Simulation summary

At the r2SCAN+rVV10 level, Ge-doped tetragonal ZrO₂ (P42/nmc) with 6.25% of the cation sites substituted (epitaxial constraint: polar phase (001), biaxial strain -2%, orientation of lowest energy for this phase, 1 SQS, Zr₃₀Ge₂O₆₄) (remark: this method missed its lab check) shows an εr^S (static, mean) of 34.2, a static relative permittivity perpendicular to the film plane, strain held fixed, 4-fold axis lying in the plane of 43.7, a lowest principal static dielectric constant at constant strain of 19.6, an intermediate principal value of the clamped static dielectric tensor of 39.4 and a highest principal component of the static clamped-strain permittivity of 43.8.